Calculated properties

Compound; Symmetry; System; Functional; ⁶⁷Zn electric quadrupole coupling e²qQ/h [MHz]; Integrated spin magnetization in the atom's Voronoi volume [electrons]
wurtzite zinc oxide; P6_3mc; Mo_Zn center, charge +2, spin 1, about C3v symmetry, nucleus: Zn with 4 O at 1.96 to 2.03 Å, 3.45 Å from the atom with the most spin, mean of 3 alike; PBEsol on HSE06 geometries; 7.70; 0.008